trigonal B<sub>6</sub>P<sub>5</sub>N [P31m, #157] was studied in r2SCAN meta-GGA (remark: doubtful: it includes the strain energy of another functional's geometry), where its alloy formation enthalpy from the P63mc parent compounds BN and BP equals 188.7 meV/atom.